When the reaction O-H* + Hf(OtBu)4 → O-Hf(OtBu)3* + tBuOH (Hf(OtBu)4 = tetrakis(tert-butoxo)hafnium) at a full inhibitor layer of acetic acid (bound by AcOH + OH* → C2H3O2* + H2O; 3.4 per nm²), less one molecule per cell, on amorphous SiO2 with 4.1 OH per nm² (1.45 nm² cell, gas at 10 Pa) is calculated with transition-state theory on optB88-vdW//r2SCAN+rVV10 (remark: not checked against measurements; one patch of a glass that a learned potential made; the separated products may be too high; the slab has a lower form; with estimated vibrations), the Arrhenius activation energy of desorption of the gaseous product (250 °C) is 0.66 eV and the log10 of the rate constant of desorption of the gaseous product in s⁻¹ (250 °C) is 9.1.
We ran transition-state theory on r2SCAN+rVV10 on the reaction AlH3(NMe3) → AlH3* + NMe3 (AlH3(NMe3) = trihydrido(trimethylamine)aluminium) on amorphous Si3N4 with 4.3×10¹⁴ cm⁻² NH2 and 4.3×10¹⁴ cm⁻² NH (1.16 nm² cell, gas at 10 Pa) (remark: not checked against measurements; its edge-sharing tetrahedra may be unusually reactive; one patch of a glass that a learned potential made; the slab has a lower form) and found that its Arrhenius activation energy of desorption of the gaseous product (250 °C) is 0.45 eV, its log10 of the prefactor of desorption of the gaseous product in s⁻¹ (250 °C) is 15.8 and its log10 of the rate constant of desorption of the gaseous product in s⁻¹ (250 °C) is 11.4.
When the reaction [C6H6N]* + Mo(PhEt)2 → [C6H6N]Mo(PhEt)* + PhEt (Mo(PhEt)2 = bis(ethylbenzene)molybdenum) at a full inhibitor layer of aniline (bound by aniline + OH* → C6H6N* + H2O; 4.5 per nm²) on amorphous Al2O3 with 7.2 OH per nm² (1.11 nm² cell, gas at 10 Pa) is calculated with transition-state theory on HSE06-D3(BJ)//r2SCAN+rVV10 (remark: not checked against measurements; one patch of a glass that a learned potential made; the slab has a lower form; with estimated vibrations), the Arrhenius activation energy of desorption of the gaseous product (250 °C) is 0.55 eV and the log10 of the rate constant of desorption of the gaseous product in s⁻¹ (250 °C) is 11.4.